Calculated properties

Calculations on LaAu in Pnma with DFT (LDA) yield a reflectivity at 58.4 nm (TDDFT) of 6.5 %, a reflectivity at 30.4 nm (TDDFT) of 1.11 %, a TD-DFT optical penetration depth δp at λ = 58.4 nm of 8.5 nm and a TD-DFT optical penetration depth δp at λ = 30.4 nm of 19.4 nm.